Computed values

1. OsO4 on an otherwise clean Cu(111) surface, intact molecule, surface coverage 1.14 nm^-2: vdW-DF2 shortest bond length between an Os atom of the adsorbate and an Cu atom of the surface 2.88 Å
2. diamond (carbon), point defect Cu_i: r²SCAN with HSE06 band edges (remark: a lower state may be missing; less sure for a partly filled d or f shell; the host's gap may be too narrow) (+1/0) thermodynamic transition level above the valence band edge 3.17 eV, (+1/0) thermodynamic transition level below the conduction band edge 2.13 eV, (0/−2) thermodynamic transition level above the valence band edge 4.35 eV, (0/−2) thermodynamic transition level below the conduction band edge 0.95 eV
3. Pt_6 on single-layer WS2, lowest-energy structure found, unreacted with the surface: DFT (PBEsol) (remark: the same calculation in r2SCAN+rVV10 missed its lab check; the program warned about an electronic state) −E_form per atom of the adsorbed cluster, relative to isolated adatoms (positive = stable) 1.10 eV, single-atom removal energy, referenced to an isolated adatom on the surface 1.71 eV, ΔE per atom relative to bulk metal 1.99 eV, per-atom atomization energy of the supported cluster, to free atoms and the bare surface 4.43 eV, fragmentation energy, N → 4 + 2 atoms, both fragments adsorbed 2.63 eV, fragmentation energy, N → 3 + 3 atoms, both fragments adsorbed 3.25 eV
4. clean Mo(110) surface, reaction [C4H7O]* + HfCl4 → Cl* + [C4H7O]HfCl3* at a full inhibitor layer of butanal (bound by butanal → C4H7O* + ½ H2; 5.9 per nm²), 1.54 nm² supercell, gas pressure 10 Pa: transition-state theory on rev-vdW-DF2//r²SCAN+rVV10 (remark: not checked against measurements; a higher saddle may lie on the way; an unconfirmed saddle; the product can fall back, so it assumes a further step that takes 1 s; with estimated vibrations) log10(net TOF / s⁻¹) at 150 °C, without competing reactions -19.8, log10(net TOF / s⁻¹) at 250 °C, without competing reactions -18.4, log10(net TOF / s⁻¹) at 350 °C, without competing reactions -17.6
5. calcium metal (space group Im-3m), r2SCAN-optimized geometry: LAK + Boltzmann transport with a constant mean free path (remark: not checked against measurements; the lattice has imaginary phonons at 295 K in one or more functionals) transverse orbital magnetoresistance Δρ/ρ at Bλ = 100 T nm (averaged over three axes) 2.8 %, transverse orbital magnetoresistance Δρ/ρ at Bλ = 1000 T nm (averaged over three axes) 49 %, longitudinal orbital MR ratio [ρ(B) − ρ(0)]/ρ(0) at Bℓ = 100 T nm, three-axis mean 2.4 %, longitudinal orbital MR ratio [ρ(B) − ρ(0)]/ρ(0) at Bℓ = 1000 T nm, three-axis mean 41 %
6. gaseous SiEt(NMe2)3, name: tris(dimethylamino)(ethyl)silane: binary-encounter-Bethe (BEB) theory on Hartree-Fock orbitals with an ωB97M-V threshold (remark: not checked against measurements) electron-impact TICS at 50 eV 29.4 Å², electron-impact TICS at 70 eV 31.4 Å², electron-impact TICS at 100 eV 30.7 Å², electron-impact TICS at 200 eV 24.4 Å², electron-impact TICS at 500 eV 14.3 Å², electron-impact TICS at 1000 eV 8.67 Å²
7. C2H2 on a clean germanium (100) surface, p(2×2) reconstruction with asymmetric (buckled) dimers, intact molecule, surface coverage 0.78 nm^-2: r²SCAN+rVV10 (remark: some Bader basins are ill defined) q_ads (Bader, net) -0.68 e
8. cyclo[CCCHCHCHCH]_ad → CCHCHCHCHC_ad on the (0001) surface of Ru: r²SCAN+rVV10//rev-vdW-DF2 (remark: the same calculation in rev-vdW-DF2 missed its lab check) energy barrier for the surface reaction from the adsorbed initial state 0.81 eV
9. dried amorphous SiO2, with strained, exposed Si and 1.4 free OH per nm², surface O atom (bonded to Si, and to Zr of the adsorbate; 0.8 Å below the adsorbate-free surface's top heavy atom) beside reacted ZrCl4 (split into Cl3Zr (on O) and Cl (on Si)), coverage 0.69 per nm²: PBEsol ΔSCF on r²SCAN+rVV10 geometries (remark: its lab check passed, but had no case like this; one small patch, and a learned potential made the glass; the surface is metastable, as it has a lower form; other products may be lower) binding energy E_b of the oxygen 1s level with respect to the vacuum level of the surface without adsorbates (calibrated to one measured line) 537.47 eV, O 1s CLS relative to the substrate component -0.71 eV
10. 4H-SiC (space group P63mc), vacancy of Si next to interstitial H, 4H polytype, charge -2, C1 but nearly Cs symmetry: RPBE at r²SCAN's lattice hydrogen–carbon bond distance in the defect center 1.105 Å
11. the gas-phase dissociative electron attachment e⁻ + SiH2(NH2)2 → SiH2(NH2)⁻ + NH2: B2GP-PLYP-D3(BJ)//ωB97X-D3(BJ) (remark: not checked against measurements) thermochemical onset at 0 K 3.66 eV
12. wurtzite GaN with Y on 8.33% of the cation sites, (0001) film at 0% biaxial strain, one quasi-random Ga44Y4N48 cell, uniform polarization reversal through the layered hexagonal structure: DFT (LDA) (remark: the same calculation in r2SCAN+rVV10 missed its lab check; real films switch at far lower fields) intrinsic coercive field from max. dE/dP along the path, forward switching 41.6 MV/cm, intrinsic E_c from the steepest slope of the path (backward) 41.7 MV/cm
13. zinc-blende SiGe (space group F-43m), vacancy of Ge next to a vacancy of Si, an ordered alloy, charge +1, spin 1/2, about Cs symmetry, nucleus: Si with 4 Ge at 2.39 to 2.42 Å, 3.94 Å from the atom with the most spin, mean of 2 alike: DD-PBE0 on HSE06 geometries (remark: the isotropic part lacks core polarization) A_iso(²⁹Si) -18.4 MHz, anisotropic part b of the silicon-29 hyperfine interaction (where A∥ = a + 2b) -2.86 MHz
14. multilayer WSe2 (N = 5) with layer sequence AbA BcB AbA CaC AcA, bottom-up stacking notation, uppercase anions: optB86b-vdW (remark: not checked against measurements) interlayer gap d between layers 1 and 2 from the bottom, measured between facing atomic planes 3.197 Å, interlayer gap d between layers 2 and 3 from the bottom, measured between facing atomic planes 3.197 Å, interlayer gap d between layers 3 and 4 from the bottom, measured between facing atomic planes 3.198 Å, interlayer gap d between layers 4 and 5 from the bottom, measured between facing atomic planes 3.188 Å
15. oxygen monovacancy in the near-interface region of nitrogen-incorporated SiO2 on the 4H-SiC polar faces, SiO2/Si-face 4H-SiC(0001) after nitridation, within the amorphous SiO2 layer 0.9 Å from interface 1, bonded neighbors of the site: 2 Si: hybrid DFT (HSE06) (remark: one site in one model; this method missed its lab check) U_eff (q = +1) -0.43 eV
16. gaseous CF3C≡CH, name: 3,3,3-trifluoropropyne: ωB97X-D3(BJ) bond length r(C-H) 1.067 Å, shortest C–C bond length 1.194 Å, length of the longest carbon–carbon bond 1.470 Å, bond length r(C-F) 1.341 Å